Simulation summary

1. Sr2PdAg (Fm-3m): PET-MAD-S 1.6 (machine-learned potential) mean atomic volume 27.2 Å³ per atom
2. MoTa3 (100) (C2/m, #12), film thickness 13.8 Å: PBEsol WF 4.79 eV
3. MnTe (manganese telluride) (I-4m2, #119), tellurium-site bismuth, 1 of 16 replaced: HSE06 (remark: doubtful) total magnetic moment per cell 1 Bohr magnetons
4. MnCo4Ge6 (I-42m), (001) surface, 12.8 Å film: PBEsol nearest-neighbor distance averaged over all atoms 2.324 Å, z_max − z_min of the slab's atomic positions 12.39 Å, minimum atomic pair distance r_min 2.208 Å
5. NiLa2 (110) (C2/m, #12), film thickness 14.0 Å: PBEsol (remark: doubtful: the cells may differ in a second way, such as a distortion that only some of them made, so their differences needn't come from the stated change) specific surface energy 0.96 J/m^2
6. NiVGe (110) (P21/m, #11), film thickness 11.3 Å: r²SCAN+rVV10 electronic density of states near the Fermi level (within about 0.2 eV) 0.787 states/eV per atom
7. Ga2MnMg6 (10-10) (P-62m, #189), film thickness 6.9 Å: r2SCAN (remark: not the ground state) WF 3.90 eV
8. CuAuPt4 (P4/mmm, #123), neutral gold vacancy, periodic cell with 24 atoms: PBEsol electronic density of states near the Fermi level (within about 0.4 eV) 1.153 states/eV per atom
9. Al2In4N5As (Cm, #8): LDA electronic density of states near the Fermi level (within about 0.4 eV) 0.078 states/eV per atom
10. AlTi4Sb (110) (C2/m, #12), film thickness 10.2 Å: MACE-MPA-0 (machine-learned potential) specific surface energy 1.68 J/m^2
11. Al2SrTe4 (P4/nbm, #125), aluminum-site lead (site 2 of 2), 1 of 8 replaced: vdW-DF (remark: doubtful: it includes the strain energy of another functional's geometry) substitution energy 1.60 eV
12. orthorhombic MgSiN2 (Pna21), Se substituting for N (site 1 of 2), 1 in 16: r2SCAN total magnetic moment per cell 1 Bohr magnetons, max. atomic spin moment ms 0.102 Bohr magnetons
13. ordered Hf0.5Zr0.5PtPd2 (P4/mmm, #123): PET-OMAD-S (machine-learned potential) HfPtPd2–ZrPtPd2 mixing energy (P4/mmm endmembers as reference) -0.436 meV per atom
14. ZrNi5As (P4/mmm), Ga substituting for As, 1 in 4: HISS electronic density of states near the Fermi level (within about 0.4 eV) 0.248 states/eV per atom
15. Ta2Ti3C4 (C2/m, #12): vdW-DF-C09 calculated band-gap energy 0.00 eV
16. PdSr2, thin (001)-oriented layer, ca. 10 Å thick, outermost strontium exchanged for calcium: r2SCAN calculated band-gap energy 0.00 eV